With r²SCAN+U and HSE06, we obtain for CoBa<sub>2</sub>F<sub>6</sub> (space group I4/mmm, tetragonal) a largest ω<sub>LO</sub> among the polar modes of 513 cm-1.